{"compound": "gas-phase EI fragmentation pathway Mo(CO)5(PH3) + e⁻ → [Mo(CO)5]⁺ + PH3 + 2e⁻", "method": "B2GP-PLYP-D3(BJ)//ωB97X-D3(BJ)", "remark": "not checked against measurements", "thermochemical onset at 0 K [eV]": 10.04}
{"compound": "gas-phase dissociative ionization e⁻ + AlMe2(dmp) → AlMe2⁺ + dmp + 2 e⁻", "system": "dmp: 3-dimethylaminopropyl", "method": "ωB97M-V//ωB97X-D3(BJ)", "remark": "not checked against measurements", "thermochemical onset at 0 K [eV]": 10.48}
{"compound": "the gas-phase dissociative electron attachment e⁻ + GeFBr3 → GeFBr2⁻ + Br", "method": "ωB97M-V//ωB97X-D3(BJ)", "remark": "not checked against measurements", "thermochemical onset at 0 K [eV]": -0.80}
{"compound": "dissociative (e,2e) reaction of gas-phase GeClI leading to neutral GeCl and the I⁺ ion", "method": "ωB97M-V//ωB97X-D3(BJ)", "remark": "not checked against measurements", "thermochemical onset at 0 K [eV]": 12.97}
{"compound": "gas-phase dissociative ionization e⁻ + GeH3(OSiMe3) → GeH2(OSiMe3) + H⁺ + 2 e⁻", "method": "r2SCAN-D4//ωB97X-D3(BJ)", "remark": "not checked against measurements", "thermochemical onset at 0 K [eV]": 16.99}
{"compound": "the gas-phase dissociative electron attachment e⁻ + Si(OH)3(OEt) → Si(OH)2(OEt) + OH⁻", "method": "B2GP-PLYP-D3(BJ)//ωB97X-D3(BJ)", "remark": "not checked against measurements", "thermochemical onset at 0 K [eV]": 4.08}
{"compound": "dissociative attachment process e + TaOI2 → O + TaI2⁻ in the gas phase", "method": "PBE0-D3(BJ)//ωB97X-D3(BJ)", "remark": "not checked against measurements; a ground state's spin is unsure", "thermochemical onset at 0 K [eV]": 6.30}
{"compound": "dissociative attachment process e + GeFCl → F + GeCl⁻ in the gas phase", "method": "r2SCAN-D4//ωB97X-D3(BJ)", "remark": "not checked against measurements", "thermochemical onset at 0 K [eV]": 4.05}
{"compound": "gas-phase EI fragmentation SiHFClI + e⁻ → [SiFClI]⁺ + H + 2e⁻", "method": "r2SCAN-D4//ωB97X-D3(BJ)", "remark": "not checked against measurements", "thermochemical onset at 0 K [eV]": 11.58}
{"compound": "reaction BCl(OH2)(g) + e⁻ → B(OH2)⁻(g, weakly bound fragment complex) + Cl(g)", "method": "r2SCAN-D4//ωB97X-D3(BJ)", "remark": "not checked against measurements", "thermochemical onset at 0 K [eV]": -0.62}
{"compound": "gas-phase dissociative ionization e⁻ + Mo(EtCp)(CO) → Mo(EtCp)⁺ (rearranged) + CO + 2 e⁻", "method": "PBE0-D3(BJ)//ωB97X-D3(BJ)", "remark": "not checked against measurements", "thermochemical onset at 0 K [eV]": 7.99}
{"compound": "gas-phase dissociative ionization e⁻ + CuCl(CNMe) → Cu(CNMe)⁺ + Cl + 2 e⁻", "system": "CNMe: methyl isocyanide", "method": "CCSD(T)//ωB97X-D3(BJ)", "remark": "not checked against measurements", "thermochemical onset at 0 K [eV]": 10.74}
{"compound": "the gas-phase ion-pair formation e⁻ + LaFCl2 → LaFCl⁺ + Cl⁻ + e⁻", "method": "B2GP-PLYP-D3(BJ)//ωB97X-D3(BJ)", "remark": "not checked against measurements", "thermochemical onset at 0 K [eV]": 7.60}
{"compound": "gas-phase dissociative ionization e⁻ + MoCp(OMe)2 → Mo(OMe)2 + Cp⁺ + 2 e⁻", "method": "PBE0-D3(BJ)//ωB97X-D3(BJ)", "remark": "not checked against measurements; a ground state's spin is unsure", "thermochemical onset at 0 K [eV]": 12.03}
{"compound": "reaction Sb(SH)3(g) + e⁻ → Sb(SH)2(g) + SH⁻(g)", "method": "ωB97M-V//ωB97X-D3(BJ)", "remark": "not checked against measurements", "thermochemical onset at 0 K [eV]": 0.25}
{"compound": "dissociative attachment process e + FeF(CO) → F⁻ + Fe(CO) in the gas phase", "method": "r2SCAN-D4//ωB97X-D3(BJ)", "remark": "not checked against measurements; a ground state's spin is unsure", "thermochemical onset at 0 K [eV]": 2.47}
{"compound": "gas-phase dissociative electron attachment e⁻ + HfCp(NMe2)3 → Hf(NMe2)3 + Cp⁻", "method": "PBE0-D3(BJ)//ωB97X-D3(BJ)", "remark": "not checked against measurements", "thermochemical onset at 0 K [eV]": 2.49}
{"compound": "the gas-phase dissociative ionization e⁻ + SnMe2(iPr) → SnMe2⁺ + iPr + 2 e⁻", "method": "B2GP-PLYP-D3(BJ)//ωB97X-D3(BJ)", "remark": "not checked against measurements", "thermochemical onset at 0 K [eV]": 8.97}
{"compound": "the gas-phase dissociative ionization e⁻ + InMe(nBu) → In(nBu)⁺ + CH3 + 2 e⁻", "method": "r2SCAN-D4//ωB97X-D3(BJ)", "remark": "not checked against measurements", "thermochemical onset at 0 K [eV]": 7.81}
{"compound": "gas-phase dissociative electron attachment e⁻ + MoCp(allyl)(CO) → MoCp(CO) + allyl⁻", "method": "r2SCAN-D4//ωB97X-D3(BJ)", "remark": "not checked against measurements; a ground state's spin is unsure", "thermochemical onset at 0 K [eV]": 2.90}
{"compound": "dipolar dissociation (DD) channel e⁻ + RuOBr → Br⁻ + [RuO]⁺ + e⁻ (gas phase)", "method": "PBE0-D3(BJ)//ωB97X-D3(BJ)", "remark": "not checked against measurements; a ground state's spin is unsure", "thermochemical onset at 0 K [eV]": 8.65}
{"compound": "gas-phase dissociative electron attachment e⁻ + SbH2(vinyl) → SbH(vinyl) + H⁻", "method": "CCSD(T)//ωB97X-D3(BJ)", "remark": "not checked against measurements", "thermochemical onset at 0 K [eV]": 2.00}
{"compound": "gas-phase dissociative ionization e⁻ + 4-NCC6H4NH2 → C7H5N2 (SMILES N#Cc1ccc([NH])cc1) + H⁺ + 2 e⁻", "system": "parent molecule: 4-aminobenzonitrile", "method": "r2SCAN-D4//ωB97X-D3(BJ)", "thermochemical onset at 0 K [eV]": 17.42}
{"compound": "gas-phase dissociative electron attachment e⁻ + Ti(OiPr)3 → Ti(OiPr)2 + OiPr⁻", "method": "r2SCAN-D4//ωB97X-D3(BJ)", "remark": "not checked against measurements", "thermochemical onset at 0 K [eV]": 2.99}
{"compound": "dissociative (e,2e) reaction of gas-phase AlCl3(NH3) leading to neutral AlCl2(NH3) and the Cl⁺ ion", "method": "B2GP-PLYP-D3(BJ)//ωB97X-D3(BJ)", "remark": "not checked against measurements", "thermochemical onset at 0 K [eV]": 18.20}
{"compound": "gas-phase dissociative ionization e⁻ + MePO3H2 → PO(OH)2 + CH3⁺ + 2 e⁻", "system": "parent molecule: methylphosphonic acid", "method": "PBE0-D3(BJ)//ωB97X-D3(BJ)", "remark": "not checked against measurements", "thermochemical onset at 0 K [eV]": 13.85}
{"compound": "dipolar dissociation (DD) channel e⁻ + RuOF2 → O⁻ + [RuF2]⁺ + e⁻ (gas phase)", "method": "B2GP-PLYP-D3(BJ)//ωB97X-D3(BJ)", "remark": "not checked against measurements", "thermochemical onset at 0 K [eV]": 13.46}
{"compound": "the gas-phase ion-pair formation e⁻ + SiCl2BrI → SiClBrI⁺ + Cl⁻ + e⁻", "method": "B2GP-PLYP-D3(BJ)//ωB97X-D3(BJ)", "remark": "not checked against measurements", "thermochemical onset at 0 K [eV]": 8.38}
{"compound": "gas-phase EI fragmentation SiI4 + e⁻ → [SiI3]⁺ + I + 2e⁻", "method": "r2SCAN-D4//ωB97X-D3(BJ)", "remark": "not checked against measurements", "thermochemical onset at 0 K [eV]": 9.96}
{"compound": "the gas-phase dissociative ionization e⁻ + PbCl → Pb + Cl⁺ + 2 e⁻", "method": "ωB97M-V//ωB97X-D3(BJ)", "remark": "not checked against measurements; an atom's spin-orbit lowering may be too small", "thermochemical onset at 0 K [eV]": 16.28}
{"compound": "dissociative attachment process e + VO2Br → O⁻ + VOBr in the gas phase", "method": "PBE0-D3(BJ)//ωB97X-D3(BJ)", "remark": "not checked against measurements", "thermochemical onset at 0 K [eV]": 3.65}
{"compound": "dissociative attachment process e + TiH2F2 → F + TiH2F⁻ in the gas phase", "method": "r2SCAN-D4//ωB97X-D3(BJ)", "remark": "not checked against measurements", "thermochemical onset at 0 K [eV]": 5.23}